| Formula | Space group | System | experiment | Method | Density of states within about 0.4 eV of the Fermi level [states/eV per atom] | Spin polarisation near the Fermi level [%] | Largest spin moment on one atom [μB] | Energy relative to the unstrained cell [meV/atom] | Mean in-plane stress, positive in tension [GPa] |
|---|---|---|---|---|---|---|---|---|---|
| tetragonal VCrO4 | P-421m | +2.4% biaxial strain in the (100) plane, other dimensions held | unstrained VCrO4 (VCrO4 type, Cmcm): ordered moment = 2.1 μB (for Cr, neutron diffraction) | GGA-PBE | 0.377 | 86.16 | 2.392 | 15.91 | 10.55 |